First-principles data

We ran r2SCAN meta-GGA on perovskite KCuF$_{3}$ in I4/mcm and found that its min ω$_{opt}$(Γ) over both magnetic orders is 27 cm⁻¹ and its spin-phonon shift Δω$_{s}$-ph at q = 0 is 40 cm⁻¹.